With PBEsol, we obtain for TiAu2 (I4/mmm) an electronic DOS in a window of about ±0.4 eV centered on the Fermi energy of 0.694 states/eV per atom, a spin polarization near the Fermi level of 20.22 % and a maximum spin magnetic moment on a single atom of 0.206 μB. Calculations on Sc8FeRuCo2 (P21212) (2 + 2 superlattice) with PET-OMat-S (machine-learned potential) yield an incompressibility of 84 GPa.